We ran r2SCAN+rVV10 on one NH3 molecule in amorphous hydrogenated carbon (a-C:H) containing 36 at.% hydrogen (C96H54 model) (at rest in the deepest energy well of a single cell, centered 2.57 Å from the closest atom of the undisturbed matrix, with a closest H–H contact of 2.25 Å) (remark: the glass is a bond-switching model; for the intact gas, which may also react with the glass) and found that its guest harm. vib. freq. (highest, glass fixed) is 3530 cm-1, its harmonic vibrational frequency of the guest's 2nd highest mode with the glass atoms frozen is 3510 cm-1, its 3rd highest harmonic frequency of the guest (host atoms fixed) is 3410 cm-1, its rigid-host harmonic frequency ω of guest mode 4 (in descending order of frequency) is 1640 cm-1, its rigid-host harmonic frequency ω of guest mode 5 (in descending order of frequency) is 1630 cm-1 and its rigid-host harmonic frequency ω of guest mode 6 (in descending order of frequency) is 1080 cm-1.
When gaseous Sb(CF3)2 (name: bis(trifluoromethyl)antimony) is calculated with ωB97M-V//ωB97X-D3(BJ), the Sb 5p weight in the excess-electron MO of the relaxed anion is 92 % and the r.m.s. radius of the attached electron's orbital in the geometry-optimised anion is 1.8 angstrom.
When the gas-phase reaction SiCl3N(C(CH3)(NCH(CH3)2))(CH(CH3)2) → CH3CH(CH3)NC(CH3)NC(CH3)CH3 + SiHCl3 is calculated with transition-state theory on r2SCAN-D4//PBE0-D3(BJ) with Lindemann falloff (remark: the same calculation in ωB97M-V missed its lab check on main-group rates), the log10 of the rate constant in s⁻¹ at 300 °C in 100 Pa of N2 is -5.1.
When an isolated neutral Ga–As atom pair (lowest state found, V(r)/(Z_1Z_2e²/4πε_0r)) is calculated with scalar-relativistic r2SCAN (remark: not checked against measurements), the screening function φ(2 Å) is -0.000171 and the screening function φ(2.2 Å) is -0.000288.
When tricarbonyl(trimethylenemethane)ruthenium adsorbed on a full inhibitor layer of acetylacetone (enol) (bound by Hacac + OH* → C5H7O2* + H2O; 3.1 per nm²) on amorphous Ta2O5 with 4.7 OH per nm² (1.27 nm² cell) is calculated with transition-state theory on r2SCAN+rVV10 (remark: not checked against measurements; one patch of a glass that a learned potential made; the slab has a lower form; with estimated vibrations), the Arrhenius Ea for molecular desorption at 250 °C is 0.61 eV, the log10(ν_des / s⁻¹) for desorption of the intact molecule at 250 °C is 17.6, the log10 of the first-order rate constant for molecular desorption in s⁻¹ at 150 °C is 10.3, the log10 of the first-order rate constant for molecular desorption in s⁻¹ at 250 °C is 11.7 and the log10 of the first-order rate constant for molecular desorption in s⁻¹ at 350 °C is 12.6.
When the reaction Si2H5* → SiH* + SiH4(g) (elimination from an adsorbed fragment; the group's SiH3 leaves with one of its own H atoms) at two bonded surface atoms (Si-Si2H5 and Si-H) on H-terminated Si(110) except at the reaction site (1.25 nm² simulation cell) is calculated with r2SCAN+rVV10 (remark: not checked against measurements), the ΔE to the non-interacting products (reaction energy) is 2.15 eV.
When the aqueous cleavage of the Si-H bond of Si(SiH3)(PH2)(OH)-H (a cluster model of silicon with phosphorus) by water (3 further explicit waters, in pure water, associative path) is calculated with DLPNO-CCSD(T)/CBS//B3LYP-D4 plus ωB97M-V/SMD solvation (remark: this method missed its lab check; in ωB97M-V/SMD it lies below a neighboring minimum, so is no barrier from that side), the G_rel of the 1st TS (Si–O formation with 2-fold H transfer, 25 °C, separated reactants as reference) is 91.1 kJ mol⁻¹.
When polar o-HfO2 co-doped on the cation sublattice with Y (12.5%) and Ta (12.5%) (fully relaxed, single Hf24Y4Ta4O64 SQS) is calculated with hybrid DFT (HSE06) (remark: not checked against measurements), the calculated Eg (counting any defect levels) is 5.29 eV.
We ran HSE06 on r2SCAN geometries on a Zn atom (neighbours O at 1.89, 1.95, 1.97 and 2.01 Å; nearest metal Zn at 3.01 Å; 4.72 Å from the defect) at an O vacancy holding one H (charge 0; as H on metal; the missing O was bonded to 3 Ga; nearest metals Ga at 1.7 Å, Ga at 1.9 Å, Ga at 2.2 Å, Zn at 3.1 Å and Ga at 3.1 Å) in amorphous Ga-Zn oxide (Ga:Zn = 2:1) (remark: not checked against measurements; a learned potential made the glass; the isotropic part lacks core polarization; this form is never the stable one in HSE06) and found that its Fermi contact term a_iso for ⁶⁷Zn is 11.3 MHz, its ⁶⁷Zn HFC tensor principal value of least magnitude is 10.4 MHz, its intermediate-magnitude ⁶⁷Zn A-tensor principal component is 10.5 MHz and its ⁶⁷Zn hyperfine principal value (largest in magnitude) is 13.1 MHz.
We ran rev-vdW-DF2 on substitutional Ag at a lattice site 4.0 Å below the stepped Mo(321) surface (remark: this method missed its lab check on pure metals) and found that its E_sub (Ag replacing Mo, solid Ag and Mo as references) is 1.82 eV.
We ran PBEsol on r2SCAN+rVV10 geometries on a freestanding anatase-phase (I41/amd) TiO2 nanosheet with (101) faces and 4 cation layers (clean slab with optimized in-plane lattice vectors, areas as cleaved) (remark: not checked against measurements; these methods wrongly put other TiO2 phases below rutile) and found that its energy with the rutile-structured bulk (P42/mnm) taken as zero is 108.9 meV per cation and its energy of the bulk counterpart above bulk rutile (P42/mnm) is -63.4 meV per cation.
We ran r2SCAN+rVV10 on the reaction O-H* + MoOCl4 → O-MoOCl3* + HCl (first ligand exchange) on hydroxylated α-cristobalite SiO2(101) with 4.9 single silanols per nm² (1.63 nm² simulation cell) and found that its ΔZPE‡ (transition state minus adsorbed state) is -0.15 eV, its ΔE_ZPE of the TS with respect to the separated reactants is -0.12 eV, its change in zero-point energy on adsorption, before reaction is 0.03 eV and its ΔE_ZPE of the overall reaction, from separated reactants to separated products is -0.13 eV.
When tetragonal (P42/nmc) HfO2 with Sb on 18.8% of the cation sites and compensating vacancies on 4.69% of the O sites (stress-free, one quasi-random Hf26Sb6O61 cell) is calculated with r2SCAN+rVV10 (remark: the tetragonal cell is distorted, and is tetragonal only on average), the mean Bader net atomic charge on antimony is 2.00 e, the mean Bader net atomic charge on hafnium is 2.73 e and the mean Bader net atomic charge on oxygen is -1.36 e.
We ran ωB97M-V without VV10//ωB97X-D3(BJ) on gaseous GaH2(OEt) (name: ethoxodihydridogallium) and found that its electric dipole moment is 1.12 D.
We ran ωB97M-V/SMD//B3LYP-D4 on the aqueous cleavage of the In-O bond of [In(OH)3-OSi(OH)3]⁻ (a cluster model of a silicate of In) by HF with H3O⁺ (microsolvated by 3 additional H2O, c(preassociated etchant) = 1 mol/L, entering ligand first adds to the metal center) (remark: this method missed its lab check; the metal has fewer neighbors than in many solids, so may react far more easily than its film; the metal may hold too few waters; ωB97M-V's barriers on metals are below measured ones; forms with a further bridge, which can be much lower, were left out) and found that its overall free-energy barrier ΔG‡ (25 °C, largest climb from the reactants or any earlier minimum) is 36.5 kJ mol⁻¹ and its log₁₀(k_TST/s⁻¹) per bond (25 °C, [preassociated etchant] = 1 M) is 6.4.
We ran optB88-vdW//r2SCAN+rVV10 on the reaction MoO2Cl2 → MoO2Cl* + Cl* at a full inhibitor layer of (dimethylamino)trimethylsilane (bound by SiMe3(NMe2) + H* → SiC3H9* + C2H7N; 2.5 per nm²) on amorphous HfO2 with 6.7 OH per nm² (1.19 nm² cell) (remark: not checked against measurements; in the adsorbed product the ligand only bridges to the surface; one patch of a glass that a learned potential made) and found that its reaction energy from the separated reactants to the adsorbed products is -0.41 eV.
We ran r2SCAN-D4//ωB97X-D3(BJ) on the gas-phase dissociative ionization e⁻ + InMe3(SMe2) → InMe3⁺ + Me2S + 2 e⁻ (remark: not checked against measurements) and found that its thermochemical threshold at 0 K is 8.36 eV.
We ran CCSD(T)//ωB97X-D3(BJ) on the gas-phase dissociative ionization e⁻ + GeF(NH2)3 → GeF(NH2)2 + NH2⁺ + 2 e⁻ (remark: not checked against measurements) and found that its thermochemical threshold at 0 K is 15.02 eV.
When an N vacancy near the interface of Si3N4 deposited on the polar faces of Al0.25Ga0.75N (1.2 Å into the amorphous Si3N4 from interface 1, the metal face, (0001), of Al0.25Ga0.75N against Si3N4, at a site bonded to 1 Ga + 2 Si) is calculated with hybrid DFT (HSE06) (remark: one site in one model; the glass itself may hold the carrier; this method missed its lab check), the Et − Ev (+1/0), Al0.25Ga0.75N is 2.93 eV, the depth of the (+1/0) level below the Al0.25Ga0.75N conduction band minimum is 0.79 eV, the trap energy ET − EV for the +1/0 transition, with respect to the a-Si3N4 valence band is 2.24 eV, the EC − Et (+1/0, a-Si3N4) is 2.20 eV, the Et − Ev (0/-1), Al0.25Ga0.75N is 3.15 eV and the depth of the (0/-1) level below the Al0.25Ga0.75N conduction band minimum is 0.57 eV.
We ran PBEsol ΔSCF on r2SCAN geometries on N(O)-Ga(i) in beta-Ga2O3 in C2/m, #12 (charge +2, on the Ga site with 4 O at 1.84 to 1.87 Å and the O site with 3 Ga at 1.84 to 1.94 Å, atom: O with 4 Ga at 1.89 to 2.07 Å, 2.0 Å from the defect) (remark: such values missed their lab check) and found that its oxygen 1s core-electron binding energy minus its value at the same site in the defect-free lattice is 1.20 eV and its ΔEB(O 1s) relative to the perfect-crystal O site average is 0.98 eV.
When Ga-substituted anatase TiO2 with 2 Ga on the Ti sublattice and 1 vacancy on the O sublattice per 12 f.u. (energetically most favorable arrangement found, stress-free (C2/m), referred to the ideal anatase cell with a ≤ b) is calculated with r2SCAN+rVV10 (remark: not checked against measurements), the unit-cell edge length a is 3.688 angstrom, the unit-cell edge length b is 3.805 angstrom, the c lattice parameter is 9.810 angstrom, the cell volume per formula unit is 34.40 Å^3 and the max(abs(α − 90°), abs(β − 90°), abs(γ − 90°)) is 1.4 degrees.
When a free-standing (111) film of 5 cation layers cut from polar orthorhombic (Pca21) Hf0.5Zr0.5O2 (polar axis c, Hf and Zr in alternate planes, with 4 × (O replaced by NH) on each face per 45 Å² cell) is calculated with r2SCAN+rVV10 (remark: not checked against measurements), the average M–N_4c bond length on the positive polar face is 2.10 angstrom, the mean net Bader charge of N coordinated to 4 metal atoms at the positive polar face is -1.66 e, the mean distance from NH to its 3 neighboring cations at the surface with positive polarization charge is 2.29 angstrom, the Bader charge averaged over NH species bonded to 3 cations at the surface with positive bound charge is -1.26 e, the mean distance from NH2 to its 2 neighboring cations at the surface with positive polarization charge is 2.39 angstrom and the Bader charge averaged over NH2 species bonded to 2 cations at the surface with positive bound charge is -0.69 e.
When Mo((CH3)3CN) adsorbed on Si-terminated Mo5Si3(110) is calculated with rev-vdW-DF2, the minimum adsorbate–surface Mo–Si distance is 2.34 angstrom, the minimum Mo-Mo bond length between adsorbate and surface is 2.57 angstrom, the minimum adsorbate–surface N–Mo distance is 2.12 angstrom, the longest C-C bond length in the adsorbate is 1.54 angstrom, the Mo–N bond length in the adsorbate is 2.09 angstrom and the C–N bond length in the adsorbate is 1.50 angstrom.
When Hf(In)-V(In) in monoclinic InGaZnO4 in P2/m, #10 (Ga and Zn ordered in rows, charge -1, spin 1/2, on the In site with 6 O at a mean 2.19 Å and the In site with 6 O at a mean 2.19 Å, about C1 symmetry, nucleus: In with 6 O at 2.13 to 2.21 Å, 5.06 Å from the atom with the most spin) is calculated with r2SCAN on HSE06 geometries, the site spin magnetisation (Voronoi-cell integration) is 0.000 electrons.
When selenium replacing arsenic at the intrinsic stacking fault on the (111) plane in cubic InAs in F-43m, #216 (charge state +1, relative to its bulk site on the lower-energy side of the polar fault) is calculated with r2SCAN (VASP) (remark: not checked against measurements; uncertain by about 0.005 eV from the potential step across the fault), the site energy E_site in hexagonal (ABA) stacking at a distance of 0.4 Å from the central plane of the fault in the anion-face direction is -0.001 eV, the E_site at d = 3.1 Å from the fault center (cation-face side, hexagonal layer) is -0.008 eV, the relative defect energy ΔE at a cubic (k) site 4.0 Å from the fault mid-plane towards the anion-polar face is 0.024 eV and the relative defect energy ΔE at a cubic (k) site 11.1 Å from the fault mid-plane towards the anion-polar face is 0.029 eV.
We ran ωB97M-V/SMD//B3LYP-D4 on the intermediate in the aqueous cleavage of the Si-O bond of Si(CH2SiH3)(OH)2-OSiH3 (a cluster model of a low-k film or a silane's monolayer) by F⁻ (3 further explicit waters, etchant at 1 mol/L, associative path; at this point: adduct) and found that its Si-O Wiberg bond order (bond to the leaving group) is 0.54, its charge of the central Si in Knizia's intrinsic atomic orbital scheme is 1.80 e, its IAO charge on the leaving O is -1.05 e and its Si-F Wiberg bond order (new bond) is 0.43.
We ran LAK on r2SCAN geometries on an H atom (neighbours In at 1.80 Å (which has 4 O), In at 2.00 Å (6 O); nearest O at 2.35 and 2.35 Å) at interstitial H (charge -1; as H on metal; nearest metals In at 1.8 Å, In at 2.0 Å, Ga at 2.8 Å, In at 3.0 Å and Ga at 3.1 Å) in non-crystalline In-Ga oxide of metal composition In:Ga = 3:1 (remark: such values missed their lab check, which had only other elements; a learned potential made the glass; usually not the lowest form at this charge) and found that its C_Q (e²qQ/h) of ²H is 0.078 MHz and its η (EFG) is 0.04.
We ran scalar-relativistic r2SCAN on an isolated neutral Ca–Y atom pair (lowest-energy state found, separate α and β spatial orbitals) and found that its twice the total spin projection (2S_z) at 0.25 Å is 3, its twice the total spin projection (2S_z) at 0.3 Å is 3, its twice the total spin projection (2S_z) at 0.35 Å is 3, its twice the total spin projection (2S_z) at 0.4 Å is 1, its twice the total spin projection (2S_z) at 0.45 Å is 1 and its twice the total spin projection (2S_z) at 0.5 Å is 1.
We ran B2GP-PLYP-D3(BJ)//ωB97X-D3(BJ) on the gas-phase EI fragmentation pathway GeH2I + e⁻ → GeH2 + I⁺ + 2e⁻ (remark: not checked against measurements) and found that its thermochemical threshold at 0 K is 12.16 eV.
When a single Ru adatom on Ru(0001) with Sb in a quarter of its top layer is calculated with r2SCAN+rVV10 (remark: not checked against measurements; functionals disagree on its spin; the slab's magnetism may be an artefact; the added element's arrangement is assumed), the lowest hopping diffusion barrier is 0.562 eV and the barrier for replacement of a surface-layer atom by the adatom (exchange process) is 0.645 eV.
We ran RPBE on a single adatom of Mo on Co(0001) with one quarter of its top-layer sites taken by Mg (remark: the adatom is metastable, as it's lower once it enters or rearranges the surface; the added element's arrangement is assumed) and found that its d(ad–Co), shortest, most stable site is 2.27 angstrom, its height above the topmost atom of the clean surface at the most stable adsorption site is 0.84 angstrom, its net Bader charge at the lowest-energy adsorption site is -0.22 e and its adatom local spin magnetic moment, magnitude, by Hirshfeld analysis at the energetically most favourable site is 0.56 μ_B.
When the reaction SiCl* → Cl* + Si* on Si-terminated Mo3Si(110) is calculated with harmonic transition-state theory on rev-vdW-DF2 (remark: this method missed its lab check on barriers), the log10(k1/s⁻¹), forward step, T = 200 °C is 10.0, the log10(k1/s⁻¹), forward step, T = 300 °C is 10.4, the log10(k1/s⁻¹), forward step, T = 400 °C is 10.7 and the lg(k_rev/s⁻¹) at 300 °C, site-normalised, unit coverages is 9.2.